Sc_Ga at the 180° domain wall parallel to (11-20) in hexagonal wurtzite GaN, IDB in the armchair configuration, defect charge q = 0, DW area of 114 Å² per defect / r2SCAN+rVV10 (remark: not checked against measurements) / binding energy to the wall (positive if they attract) 0.122 eV / size of its energy difference between the two domains 0.000 eV
a vacancy of O at the 180° domain wall on (010) in polar orthorhombic (Pca21) HfO2, with the tetragonal pattern kept and the polar layers in register, at +1% biaxial strain across the polar axis, charge 0, defect at (0.25, 0.75, 0.25) of the non-polar parent's cell, 3-fold O site, one defect per 53 Å² of wall / PBEsol on r2SCAN+rVV10 geometries (remark: not checked against measurements) / binding energy to the wall (positive if they attract) 0.063 eV / size of its energy difference between the two domains 0.001 eV